According to DFT (r2SCAN), Ar trapped at a vacancy of C in TiC [Fm-3m] (Ar next to 6 Ti and 12 C) has a vibrational energy ħω of Ar in the fixed host (lowest of three modes) of 37 meV, a vibrational energy ħω of Ar in the fixed host (middle of three modes) of 37 meV and a vibrational energy ħω of Ar in the fixed host (highest of three modes) of 37 meV.
At the DFT (r2SCAN) level, Ar bound to a monovacancy in Ru (ruthenium) [P6₃/mmc, no. 194] (Ar in 12-fold Ru coordination) shows a vibrational energy ħω of Ar in the fixed host (lowest of three modes) of 16 meV, a vibrational energy ħω of Ar in the fixed host (middle of three modes) of 18 meV and a vibrational energy ħω of Ar in the fixed host (highest of three modes) of 18 meV.
At the DFT (r2SCAN) level, Ar migration by the interstitial mechanism in ZrSi2 [Cmcm] (at rest Ar takes a site of Si and pushes that atom out, at the highest saddle for diffusion in three dimensions, Ar next to 3 Zr and 7 Si, host Si displaced off the lattice sites) shows a vibrational energy ħω of Ar in the fixed host (lower of two modes across the path) of 38 meV and a vibrational energy ħω of Ar in the fixed host (higher of two modes across the path) of 39 meV.